face-centered cubic Al(100)/tetragonal BaWO4(001) / r2SCAN+rVV10 (remark: this method failed a lab check: work of separation) / work of separation 0.544 J/m²
body-centered cubic Li(110)/antifluorite Rh2P(111), fit 2 / r2SCAN+rVV10 / work of separation 2.22 J/m² / shortest distance across 2.54 Å / contact potential -1.34 eV
P4/mmm FePd(100) on Cmcm Pd3S(001) / r2SCAN+rVV10 / work of separation 3.48 J/m² / shortest distance across 2.52 Å / contact potential -0.471 eV
I222 Ag2BaSnSe4(100) on Pm-3m Rb3AuO(110) / r2SCAN+rVV10 / work of separation 0.480 J/m² / shortest distance across 1.82 Å / interface dipole 3.11 eV